First-principles data

r²SCAN gives a Zn atom (bonded to 4 O at 1.90 to 2.08 Å) in amorphous oxide with a metal composition of In:Ga:Zn = 2:1:1 (melt-quench model no. 3, without defects) (remark: such values missed their lab check; a learned potential made the glass) a quadrupole coupling C_Q of ⁶⁷Zn of -24.2 MHz and a field-gradient asymmetry η of 0.49.
B3LYP-D4/C-PCM gives the third transition state in the aqueous cleavage of the Si-Ge bond of SiH(GeH3)2-GeH3 (a cluster model of SiGe) by F⁻ (3 further explicit waters, etchant at 1 mol/L, associative path; at this point: Si-O forms and H transfer) a Si-Ge distance (bond to the leaving group) of 4.208 Å, a magnitude of the imaginary frequency of 1287 cm-1, a Si-O distance (forming bond) of 1.945 Å and an angle between the forming bond and the bond to the leaving group of 44 degrees.